Crystal; Space group; Case; Functional; Result
Ge2SnSiO8; P-1, #2; -; MACE-MPA-0 (machine-learned potential); bulk modulus 213 GPa
Ge3PO4F3; P1, #1; neutral O vacancy defect (Vac_O) (site 2 of 4), 33-atom cell, chemical potentials of the pure elements; SevenNet-l3i5 (machine-learned potential); formation energy 3.9 eV